Compound  Space group  System  Method  Result
tellurium  Pm-3m  +1.5% (110) biaxial strain, out-of-plane dimension fixed  GGA-PBEsol  average nearest-neighbor distance ⟨d_NN⟩ 3.175 angstrom; minimum distance from Te to its nearest neighbors 3.175 angstrom; longest Te bond length in the first coordination shell 3.199 angstrom
Ba2PbSnO6  P4/mmm  uniaxially strained by +1% along [110], zero transverse strain  r²SCAN  average nearest-neighbor distance ⟨d_NN⟩ 2.260 angstrom; minimum distance from Sn to its nearest neighbors 2.056 angstrom; longest Sn bond length in the first coordination shell 2.107 angstrom
hcp zinc  P63/mmc  uniaxially strained by +2% along [0001], zero transverse strain  GGA-PBEsol  average nearest-neighbor distance ⟨d_NN⟩ 2.609 angstrom; minimum distance from Zn to its nearest neighbors 2.609 angstrom; longest Zn bond length in the first coordination shell 2.873 angstrom
antimony tritelluride  -  two-dimensional (2D) nanosheet, under an in-plane biaxial strain of +1%  GGA-PBE  average nearest-neighbor distance ⟨d_NN⟩ 3.062 angstrom; thickness between the outermost atoms 7.341 angstrom; minimum distance from Sb to its nearest neighbors 3.027 angstrom; longest Sb bond length in the first coordination shell 3.202 angstrom
ordered In0.75Al0.25N  Pm  +3% (001) biaxial strain, out-of-plane dimension fixed  r²SCAN  average nearest-neighbor distance ⟨d_NN⟩ 2.059 angstrom; minimum distance from N to its nearest neighbors 1.927 angstrom; longest N bond length in the first coordination shell 2.267 angstrom
thulium vanadate  I41/amd  uniaxially strained by +2% along [110], zero transverse strain  GGA-PBE  average nearest-neighbor distance ⟨d_NN⟩ 1.827 angstrom; minimum distance from O to its nearest neighbors 1.726 angstrom; longest O bond length in the first coordination shell 1.726 angstrom
MnFe2CoNi2  P2/m  uniaxially strained by +1.6% along [010], zero transverse strain  GGA-PBE  average nearest-neighbor distance ⟨d_NN⟩ 2.470 angstrom; minimum distance from Co to its nearest neighbors 2.495 angstrom; longest Co bond length in the first coordination shell 2.949 angstrom
zinc germanium nitride  Pna21  fixed ZnSiN2 cell  GGA-PBE  average nearest-neighbor distance ⟨d_NN⟩ 1.861 angstrom; average distance from the Ge site to its 4 nearest neighbors 1.829 angstrom
orthorhombic nickel germanide  Pnma  +3% shear deformation between [100] and [010]  GGA-PBE  average nearest-neighbor distance ⟨d_NN⟩ 2.354 angstrom; minimum distance from Ge to its nearest neighbors 2.354 angstrom; longest Ge bond length in the first coordination shell 2.524 angstrom
W2Ru3  Fmmm  fixed W2Mo3 cell  GGA-PBEsol  average nearest-neighbor distance ⟨d_NN⟩ 2.697 angstrom; average distance from the Ru site to its 8 nearest neighbors 2.708 angstrom
Mo3CrS4Se4  P3m1  uniaxially strained by +1.6% along [11-20], zero transverse strain  rVV10  average nearest-neighbor distance ⟨d_NN⟩ 2.464 angstrom; minimum distance from Mo to its nearest neighbors 2.435 angstrom; longest Mo bond length in the first coordination shell 2.567 angstrom
TlGaBi2  P4/mmm  +2% (001) biaxial strain, out-of-plane dimension fixed  GGA-PBEsol  average nearest-neighbor distance ⟨d_NN⟩ 3.398 angstrom; minimum distance from Tl to its nearest neighbors 3.398 angstrom; longest Tl bond length in the first coordination shell 3.461 angstrom